Calculated properties

Compound  Symmetry  Theory  Result
Fe7Mo3O18  P42/mcm  r2SCAN+U  calculated density 4.84 g/cm^3; energy above the lowest-energy combination of other phases 92 meV atom⁻¹
orthorhombic Mn₂SnSb (manganese tin antimonide)  Pnma, No. 62  r²SCAN  magnetic moment per atom 1.73 Bohr magnetons per atom